Computed values

Rh(CO) adsorbed on Si-terminated MnP-type RhSi(011) (axes b < a < c) precovered with 2.5 Cl per nm², slab area 1.58 × 10⁻¹⁴ cm² per cell
functional: rev-vdW-DF2
shortest Rh–Si bond length between adsorbate and surface: 2.28 Å
shortest adsorbate-surface Rh-Rh bond length: 2.71 Å
Rh–C bond length in the adsorbate: 1.87 Å
C–O bond length in the adsorbate: 1.15 Å